## Hf2TiSiO8 in #119
MACE-MPA-0+D3(BJ) (machine-learned potential) results
energy relative to the composition-weighted average of HfSiO4 and HfTiO4 in their I41/amd forms: 8.451 meV atom⁻¹